First-principles data

r2SCAN+rVV10//rev-vdW-DF2 run on atomic Ru adsorbed on Ru(0001) precovered with 1.9 C6H6 per nm², surface cell area 1.59 nm² (remark: the same calculation in rev-vdW-DF2 missed its lab check on clean surfaces; the clean surface's cell may differ in width) finished: change in E_ads with respect to the pristine surface (positive = less strongly bound) = 0.24 eV
RPBE//rev-vdW-DF2 run on adsorbed MoF₅ on Mo(110) with preadsorbed H at 10.7 atoms/nm², surface cell area 1.12 nm² (remark: the same calculation in rev-vdW-DF2 missed its lab check on clean surfaces; an adsorbed state may be short-lived; it may split as it lands) finished: change in E_ads with respect to the pristine surface (positive = less strongly bound) = 1.15 eV
r2SCAN+rVV10//rev-vdW-DF2 run on RhH(PF3)4 adsorbed on Rh(111) precovered with 5.1 P per nm², 1.57 nm² cell (remark: the same calculation in rev-vdW-DF2 missed its lab check on clean surfaces; the slab's lower magnetic state isn't used; it binds differently on the clean surface) finished: change in E_ads with respect to the pristine surface (positive = less strongly bound) = 1.50 eV